DFT results

Task: estimate the r2SCAN result for the (102) surface of Pt3AuSi (space group P4/nmm).
Answer: specific surface energy 1.55 J/m^2

Q: What does r2SCAN+rVV10 give for the (110) surface of tetragonal Na₄Li₃Ba₈AgTe₈F₈ (space group P4̄2m, tetragonal)?
A: The specific surface energy is 0.70 J/m^2.

Task: estimate the r2SCAN result for the (411) surface of Ca12IrPb4 (space group Im-3m) (remark: perhaps lowered by a distortion).
Answer: specific surface energy 0.63 J/m^2

Q: What does r2SCAN+rVV10 give for the (0001) surface of Bi26ThTe11Se8S3 (space group R3)?
A: The specific surface energy is 0.19 J/m^2.

Task: estimate the r2SCAN result for the (105) surface of La3Pd4Sb4 (space group Immm).
Answer: specific surface energy 0.80 J/m^2

Task: estimate the r2SCAN+rVV10 result for the (010) surface of orthorhombic HgAuTeI (space group Pmma, orthorhombic).
Answer: specific surface energy 0.21 J/m^2

Q: What does r2SCAN give for the (100) surface of W3Co2SiC (space group Fd-3m)?
A: The specific surface energy is 3.39 J/m^2.

Q: What does r2SCAN give for the (001) surface of tetragonal Er₂Mg₂Ru (space group I4/mmm, tetragonal) (alternative termination)?
A: The specific surface energy is 0.81 J/m^2.